Simulation summary

Ag16CuBe7Ge8S32 (I-4) was studied in r2SCAN, where its ΔH_f equals -0.50 eV/atom.